* B-tantalum pentoxide, interstitial silver atom: HSE06 (remark: a lower state may be missing; less sure for a partly filled d or f shell; the host's gap is unsure; this method missed its lab check) (+4/+3) thermodynamic transition level above the valence band edge 0.63 eV, (+4/+3) thermodynamic transition level below the conduction band edge 4.13 eV, (+3/+2) thermodynamic transition level above the valence band edge 1.00 eV, (+3/+2) thermodynamic transition level below the conduction band edge 3.76 eV, (+2/+1) thermodynamic transition level above the valence band edge 1.24 eV, (+2/+1) thermodynamic transition level below the conduction band edge 3.52 eV
* wurtzite zinc oxide, tin-for-zinc substitution complexed with a magnesium-for-zinc substitution, charge +2, atom: Sn with 4 O at 1.97 to 1.99 Å, part of the defect: r2SCAN ground-state partial charge on tin from Bader analysis 2.32 e
* w-indium nitride, zinc-for-indium substitution: DD-RSH-CAM (remark: an unsure finite-size correction; this method missed its lab check) (0/-1) thermodynamic transition level above the valence band edge 0.53 eV, (0/-1) thermodynamic transition level below the conduction band edge 0.15 eV
* gas-phase dissociation GeF4(OMe2) → GeF4 + Me2O: ωB97M-V//ωB97X-D3(BJ) (remark: not checked against measurements) D_0 0.48 eV